Simulation summary

Pd2Sc3 (space group P4/mbm, #127) | PET-MAD-S 1.6 (machine-learned potential) | V/N 20 Å^3/atom
Pd12Ti3Zr (space group P4/mmm, #123), V_{Ti}[0] (site 1 of 2), periodic cell with 32 atoms | DFT-PBEsol | density of electronic states g(E) within roughly 0.4 eV on either side of the Fermi level 0.446 states/eV per atom
Ta5Rh (space group Cmmm), (010) surface, 13.6 Å film | DFT-PBEsol | density of electronic states g(E) within roughly 0.2 eV on either side of the Fermi level 0.964 states/eV per atom
Mg3La3PdIn2, (10-10) film, about 13 Å thick (on the ordered crystal's own axes), with Sn for the outermost In | DFT-HSE06 | work function φ 3.0 eV
Ag2Te3 (space group Immm, #71) | DFT-PBEsol | V/N 28 Å^3/atom
YTaGe (space group P4/nmm), (100) surface, 8.0 Å film | DFT-PBEsol | density of electronic states g(E) within roughly 0.2 eV on either side of the Fermi level 0.907 states/eV per atom
CrMoAsP3 (space group Cm, #8) | HSEsol | V/N 14 Å^3/atom
Ni3Ta2 (space group P4/nmm, #129), Hf_{Ta} (10-fold site), substitution level 1/16 | DFT-HSE06 | density of electronic states g(E) within roughly 0.4 eV on either side of the Fermi level 0.323 states/eV per atom
Sn3Ba4SiGe4 (space group P1, #1) | PET-OMat-S (machine-learned potential) | formation energy from the elements -0.5 eV atom⁻¹
wolframite-type iron vanadate(001) surface (space group P2/c, #13), 7.1 Å thick | DFT-PBEsol (remark: not the ground state) | average nearest-neighbor distance 1.785 angstrom | vertical distance between the film's topmost and bottommost nuclei 6.233 angstrom | minimum atomic pair distance r_min 1.673 angstrom
WNb4C2N3 (space group P3m1, #156) | PET-OMat-S (machine-learned potential) | formation energy from the elements -0.6 eV atom⁻¹
WTi2 (space group P-3m1, #164) | DFT-HSE06 | density of electronic states g(E) within roughly 0.4 eV on either side of the Fermi level 1.044 states/eV per atom
V3C2Si (space group P63/mmc), As substituting for Si, 1 in 8 | DFT (LDA) (remark: doubtful: it includes the strain energy of another functional's geometry) | energy of substitution 0.5 eV
Ti2CSb(11-20) surface (space group R-3m, #166), 8.0 Å thick | rev-vdW-DF2 | work function φ 4.0 eV
Fe5CoNi4 (space group P4/mmm), (110) surface, 3.5 Å film | DFT-PBEsol | density of electronic states g(E) within roughly 0.2 eV on either side of the Fermi level 1.100 states/eV per atom | spin polarization near the Fermi level -68.67 % | maximum site-projected spin moment 2.895 μ_B
AgSrP(11-20) surface (space group P6_3/mmc, #194), 6.5 Å thick | DFT-r2SCAN | CBM depth below vacuum 3.7 eV
AlPtCa (space group P4/nmm, #129), Sr_{Ca}, substitution level 1/8 | DFT-HSE06 (remark: doubtful: it includes the strain energy of another functional's geometry) | energy of substitution 0.3 eV
Sr2YCu3O6 (space group P4/mmm), (101) surface, 3.6 Å film | DFT-PBEsol | work function φ 4.4 eV
beta-cristobalite silica (space group I-42d, #122) | WC | formation energy from the elements -2.7 eV atom⁻¹; vs experiment: SiO2 (α-quartz, P3121): formation enthalpy = -910.4 kJ/mol (single crystal, 298 K)
VTi2O6(100) surface (space group Pnnm, #58), 7.0 Å thick | DFT-HSE06 | theoretical VBM–CBM gap 2.4 eV
AlHfC2 (space group P4/mmm, #123) | DFT-PBEsol | bulk modulus B_0 207 GPa
TaHfTiSe6 (space group Cm, #8), 2D form, 1-layer | r2SCAN+D3(BJ)+SOC (remark: doubtful: it includes the strain energy of another functional's geometry) | formation energy from the elements -1.1 eV atom⁻¹
Ga9Ir2Y3 (space group C2/m, #12), Si_{Ga} (8-fold site), substitution level 1/18 | PET-MAD-S 1.6 (machine-learned potential) | energy of substitution 0.2 eV
bismuthinite (bismuth sulfide) (space group Pnma, #62) | MS1 (remark: doubtful: it includes the strain energy of another functional's geometry) | formation energy from the elements -0.3 eV atom⁻¹; vs experiment: formation enthalpy = -143.1 kJ/mol (bismuthinite)
Al3In2P2As3(100) surface (space group Imm2, #44), 6.1 Å thick | TASK | theoretical direct band gap 1.333 eV
Ga7PAs4Sb2 (space group Imm2) | DFT-HSE06 | theoretical largest eigenvalue gap in the neighborhood of the Fermi level 0.911 eV | theoretical energy separation between the highest filled and lowest empty states 0.911 eV
1T-TiTe2 (space group P-3m1), Ge substituting for Ti, 5.56% Ge | r2SCAN+rVV10 | a-axis lattice constant 3.810 angstrom | cell parameter along the c axis 6.555 angstrom | average of the 6 shortest interatomic distances from the doping site 2.829 angstrom | volume change per atom 0.779 %
Ni2Pd2Fe7Mn5 (space group Pm, #6), Mn_{Pd}[0] (next to 10 Fe and 2 Mn), periodic cell with 32 atoms | DFT-PBEsol (remark: doubtful) | density of electronic states g(E) within roughly 0.4 eV on either side of the Fermi level 1.270 states/eV per atom | spin polarization near the Fermi level -1.36 % | net spin magnetization integrated over the cell 27.27 μ_B | maximum site-projected spin moment 2.621 μ_B
MgO (magnesium oxide) (space group P6_3mc, #186), (11-20) facet, 8.1 Å thick | HSE03 | ionization potential 6.3 eV; vs experiment: MgO (Fm-3m): ionisation energy = 6.7 eV (MIES)
CuLa3 (space group Pnma, #62), K_{La} (15-fold site), substitution level 1/24 | DFT-PBEsol | energy of substitution 1.5 eV
AgPd2RhSc4 (space group R-3m, #166) | HISS | density of electronic states g(E) within roughly 0.2 eV on either side of the Fermi level 0.434 states/eV per atom
Pt6Rh2CoSc3 (space group C2/m, #12) | HISS (remark: doubtful) | V/N 15 Å^3/atom